Cd5In2Sn5O18 (space group P21/m) by r2SCAN => shear elastic modulus 77 GPa, Young's modulus 203 GPa
ZnTi3N4 (space group R3m), neutral Zn vacancy by r2SCAN => change in net spin moment caused by a single vacancy 0.00 Bohr magnetons
Ca6Sn2O (311) surface (space group Fm-3m) by r2SCAN => surface energy 0.8 J/m^2
Sc4AsS4 (space group R-3m) by r2SCAN+rVV10 => net magnetization 0.0 Bohr magnetons per atom
KNaLa2V2O8 (space group P21/m) by r2SCAN => largest local moment 0.67 Bohr magnetons, saturation magnetisation μ_0M_s 0.00 T, lowest energy among non-FM spin configurations, referenced to FM -68 meV per magnetic atom
HgMn3O7 (space group P-1) by r2SCAN+U => atomic volume 12 Å³ per atom
ZrTiNi2 (space group Amm2) by r2SCAN => atomic volume 15 Å³ per atom
SrNiO2 (space group Pnma) by QSGW => calculated Eg 4.6 eV
Fe2Co3Al (space group P-3m1) by r2SCAN => largest local moment 3.07 Bohr magnetons, saturation magnetisation μ_0M_s 1.70 T, Fermi-level spin polarization magnitude 76 %, lowest energy among non-FM spin configurations, referenced to FM 55 meV per magnetic atom
MoRe3Al2 (space group P4mm) by r2SCAN => atomic volume 14 Å³ per atom
IrBe3 (11-20) surface (space group P63/mmc) by r2SCAN => WF 4.5 eV
Ni3Ge2 (space group Pnma) by r2SCAN => D_calc 8.54 g/cc, energy above the lowest-energy combination of other phases -2 meV/atom, cohesion energy 4.61 eV/atom, electronic DOS g(EF) 0.57 per eV per atom
AlRuO4 (space group P21/c) by r2SCAN => atomic volume 10 Å³ per atom
NbVB3 (space group Cmcm) by r2SCAN => bulk modulus B 292 GPa
YThCu6Be4 (21-30) surface (space group P6/mmm) by r2SCAN => surface energy 1.8 J/m^2
Ta2O5 (001) surface (space group P42/mmc), on: cation by r2SCAN (remark: with the H2O split) => ΔE_ads(H2O) at a metal/metalloid cation site -1.02 eV, adsorption energy difference (H2O minus NH3) at a metal or metalloid cation site 0.16 eV
FeTaO4 (space group P2/c), (010) surface by r2SCAN => ionization potential (IP) 6.9 eV
TlV4Se4S4 (space group Cm), (001) surface by r2SCAN => surface energy 0.1 J/m^2
Zr2ReAl3 (space group P63/mmc) by r2SCAN, from the Fermi surface => direction-averaged plasma frequency 1.84 eV
RaBaPt (space group R3m) by r2SCAN+rVV10 => atomic volume 46 Å³ per atom
CdZnGaAlSbAsS2 (space group P21) by r2SCAN => atomic volume 24 Å³ per atom
K2Sc12Ge3PS11 (space group P1) by r2SCAN => bulk modulus B 60 GPa
CoNi12Ga2Sb (space group I4/mmm), double counting: fixed, kelvin: 600 by r2SCAN+DMFT at 600 K with a fixed double counting => relative DMFT spectral weight of the magnetic ions at the poorer gap edge (taken as 0 for no gap or a gap set by a wide band) 0.00 %
BaO (space group P4/nmm) by HSE06 => calculated lowest direct bandgap 4.90 eV [lab value: BaO (NaCl type, Fm-3m): smallest direct gap 3.98 eV (single crystal, 2 K, direct gap at X point)]
Li6MgTe4 (space group R-3m) by HSE06 => calculated Eg 2.9 eV
ThNi2Ge2 (103) surface (space group I4/mmm) by RPBE => N adsorption energy (RPBE) -0.52 eV
LiCr4N5 (100) surface (space group I4/m) by r2SCAN => WF 4.1 eV
Ra2HfTiO6 (space group Fm-3m) by HSE06 => calculated Eg 3.9 eV
Sr4Al2Sb2Te3 (space group P63/mmc) by HSE06 => calculated Eg 1.1 eV
Y3GaS6 (space group Cmc21) by r2SCAN => bulk modulus B 69 GPa
Co5Pt6Si (0001) surface (space group P-3m1), slab: large by learned potential, on a structure that it relaxed and DFT didn't => machine-learning force field (MLFF) adsorption energy ΔE_ads of O at a geometry relaxed only with the MLFF 1.63 eV
Ta2Co3Al (space group P63/mmc) by r2SCAN => heat of formation -0.2 eV/atom